DFT results

At the DFT (PBEsol) level, Ba2OTe in P4/nmm (-1% biaxial strain in the (001) plane) shows an electron effective mass of 0.35 m_e. At the DFT-LDA level, tetragonal ZnSe (zinc monoselenide) in P42/mnm, tetragonal (-0.75% biaxial strain in the (100) plane) shows an electron effective mass of 0.10 m_e. In experiments on unstrained ZnSe (F-43m), the electron mass is 0.134 m_e (conduction band edge). According to r2SCAN+rVV10, orthorhombic ordered YSc0.5Ga0.5N2 in Pmmm, orthorhombic has an electron effective mass of 0.23 m_e. At the DFT (PBEsol) level, monoclinic BeAs2 in P21/c, monoclinic (at 5 GPa) (remark: doubtful) shows an electron effective mass of 0.79 m_e. At the HSE06 hybrid DFT level, tetragonal Ga2CS in I-42d, tetragonal (on the lattice of Al2CS) shows an electron effective mass of 0.33 m_e. According to HLE16, tetragonal K2HgSiSe4 in I-42m, tetragonal (remark: doubtful) has an electron effective mass of 1.15 m_e. At the DFT (PBEsol) level, monoclinic As2SeSBr2 in Pm, monoclinic (remark: doubtful) shows an electron effective mass of 0.27 m_e. At the MS2 level, 4H-SiC in P63mc (+3% shear strain between [1-100] and [11-20]) shows an electron effective mass of 0.35 m_e. As measured, unstrained SiC (4H, P63mc) has an electron mass of 0.4 m_e (per valley with 3 valleys, used for Richardson constant on (0001)).